DFT results

Formula	Symmetry	Method	Result
Sr2MgRh2	Immm	r2SCAN meta-GGA	interband ε2 (0.5 eV) 30; interband ε2 (0.75 eV) 15; interband ε2 (1 eV) 12; interband ε2 (1.25 eV) 15; interband ε2 (1.5 eV) 16; interband ε2 (2 eV) 14
Ti2NiIr	Fm-3m	r2SCAN meta-GGA	interband ε2 (0.5 eV) 86; interband ε2 (0.75 eV) 76; interband ε2 (1 eV) 42; interband ε2 (1.25 eV) 16; interband ε2 (1.5 eV) 12; interband ε2 (2 eV) 11
La3Pt2Ge3	Cmcm	r2SCAN meta-GGA	interband ε2 (3 eV) 12; interband ε2 (5 eV) 9.5
SrIr2Ga2	Fddd	r2SCAN meta-GGA	interband ε2 (0.5 eV) 58; interband ε2 (0.75 eV) 46; interband ε2 (1 eV) 29; interband ε2 (1.25 eV) 23; interband ε2 (1.5 eV) 19; interband ε2 (2 eV) 14
Nb2PdCu	P4/mmm	r2SCAN meta-GGA	interband ε2 (3 eV) 13; interband ε2 (5 eV) 10
Rh4ZnB3	Pmmm	r2SCAN meta-GGA	interband ε2 (3 eV) 12; interband ε2 (5 eV) 9.7
YPd9Sn2	P4/mmm	r2SCAN meta-GGA	interband ε2 (0.5 eV) 36; interband ε2 (0.75 eV) 42; interband ε2 (1 eV) 40; interband ε2 (1.25 eV) 41; interband ε2 (1.5 eV) 39; interband ε2 (2 eV) 26
Ba2AuIn4Ge3	P-4m2	r2SCAN meta-GGA	interband ε2 (0.5 eV) 64; interband ε2 (0.75 eV) 45; interband ε2 (1 eV) 32; interband ε2 (1.25 eV) 27; interband ε2 (1.5 eV) 26; interband ε2 (2 eV) 20
Ni3PtGa4	R3	r2SCAN meta-GGA	interband ε2 (3 eV) 15; interband ε2 (5 eV) 12
CoNi2Zn	Cmmm	r2SCAN meta-GGA	interband ε2 (0.5 eV) 49; interband ε2 (0.75 eV) 58; interband ε2 (1 eV) 43; interband ε2 (1.25 eV) 32; interband ε2 (1.5 eV) 26; interband ε2 (2 eV) 20
Sc5MgZn3	P63/mcm	r2SCAN meta-GGA	interband ε2 (0.5 eV) 68; interband ε2 (0.75 eV) 53; interband ε2 (1 eV) 42; interband ε2 (1.25 eV) 21; interband ε2 (1.5 eV) 15; interband ε2 (2 eV) 12
Pd7ZnBi2As2	C2/m	r2SCAN meta-GGA	interband ε2 (0.5 eV) 78; interband ε2 (0.75 eV) 51; interband ε2 (1 eV) 50; interband ε2 (1.25 eV) 51; interband ε2 (1.5 eV) 38; interband ε2 (2 eV) 20